Calculated properties

| Crystal | Space group | System | Functional | Result | expt. |
|---|---|---|---|---|---|
| tetragonal Cd4SnTe5 | I4/mmm | - | PBEsol | D(E) averaged from about 0.2 eV below to about 0.2 eV above E_F 0.315 states/eV per atom; G_VRH 24.18 GPa; Young's modulus (Voigt–Reuss–Hill average) 63.17 GPa; elastic modulus C11 84.15 GPa; elastic modulus C12 49.36 GPa; elastic modulus C13 29.73 GPa | - |
| zinc-blende ZnS | F-43m | sheared by +4.5% between the [110] and [001] axes | r2SCAN | lattice thermal conductivity at 300 K, averaged over x, y and z 31.10 W/(m·K); mean phonon thermal conductivity κ_ph at 300 K, excluding phonon-isotope scattering 34.44 W/(m·K) | unstrained ZnS (cubic, F-43m): thermal conductivity 26.6 W/(m K) (single crystal, 298 K) |